{"formula": "TiNbSe4", "sg": "#10", "case": "(001) in-plane biaxial strain of +1%", "xc": "vdW-DF3-opt2", "density of states within about 0.2 eV of the Fermi level [states/eV per atom]": 0.522, "energy relative to the unstrained cell [meV/atom]": 1.935, "mean in-plane stress, positive in tension [GPa]": 1.435}
{"formula": "La2Ge2Se", "sg": "#166", "xc": "DFT (LDA)", "density of states within about 0.2 eV of the Fermi level [states/eV per atom]": 0.383}
{"formula": "Y3Au2In", "sg": "#123", "xc": "MS-B86bl", "density of states within about 0.2 eV of the Fermi level [states/eV per atom]": 0.577}
{"formula": "V3Se", "sg": "#223", "xc": "MS-PBEl", "density of states within about 0.2 eV of the Fermi level [states/eV per atom]": 0.596}